Simulation summary

According to r²SCAN on PBEsol geometries, C atoms dispersed at random in the lattice interstices of tetragonal copper dialuminide (CuAl<sub>2</sub>) (I4/mcm, No. 140) (11.9 defects per 100 lattice sites) has an approximate Cu share of the projected DOS at the Fermi level of 53 %, an approximate Al share of the projected DOS at the Fermi level of 35 % and an approximate C share of the projected DOS at the Fermi level of 12 %.